Calculated properties

rock-salt GeSe (Fm-3m), 3d5/2 core orbital of selenium; HSE06; core-level binding energy referenced to the Fermi level: 53.74 eV
VRh (Cmmm), V 2p core level, reference: vanadium, in space group 229; r²SCAN; core-level binding energy referenced to the Fermi level: 512.37 eV; screening contribution to the core-level shift: -0.42 eV
cubic In8SbAs7 (F-43m), 3d5/2 core orbital of antimony; HSE06; core-level binding energy referenced to the Fermi level: 524.48 eV